{"formula": "CsCdTlCl6", "sg": "P312", "xc": "LDA", "calculated band gap Eg [eV]": 2.3}
{"formula": "Rb2CuAgZn2Se4", "sg": "C2/m", "case": "-0.8% uniaxial strain along [100]", "xc": "HSE06", "calculated band gap Eg [eV]": 2.7}
{"formula": "Ir6Zn3Al2Ga", "sg": "Immm", "case": "+3.6% shear strain between [001] and [010]", "xc": "MS-PBEl", "calculated band gap Eg [eV]": 0.0}
{"formula": "TlHBr", "sg": "Immm", "xc": "PBEsol", "calculated band gap Eg [eV]": 2.6}
{"formula": "InAl2P3", "sg": "P3m1", "case": "+0.5% biaxial strain in the (0001) plane", "xc": "HSE06", "calculated band gap Eg [eV]": 2.0}
{"formula": "Sc3CoAl3Ge2", "sg": "P-62m", "xc": "r2SCAN+rVV10", "calculated band gap Eg [eV]": 0.0}
{"formula": "TiSiC2", "sg": "P-4m2", "case": "-1% uniaxial strain along [001]", "xc": "GW (G₀W₀@PBEsol)", "calculated band gap Eg [eV]": 0.8}
{"formula": "SrPdZn2In", "sg": "Imm2", "xc": "HSE06", "calculated band gap Eg [eV]": 0.0}
{"formula": "TaPd3Si2", "sg": "P4/mmm", "xc": "LDA (VWN)", "calculated band gap Eg [eV]": 0.0}
{"formula": "CoRh7", "sg": "Fm-3m", "xc": "PBEsol+DMFT", "remark": "not the ground state", "calculated band gap Eg [eV]": 0.0}
{"formula": "Co2Si2Ge", "sg": "P-3m1", "case": "on the lattice of Co2Ga2Ge", "xc": "LDA", "calculated band gap Eg [eV]": 0.0}
{"formula": "ZrAgCuSn", "sg": "F-43m", "case": "on the lattice of ZrRhCuSn", "xc": "HSE06", "calculated band gap Eg [eV]": 0.0}